Computed values

1. MnFe [P-6m2], (11-20) surface, 7.3 Å film: GGA-PBEsol (remark: doubtful) net magnetic moment 0.6 μB/atom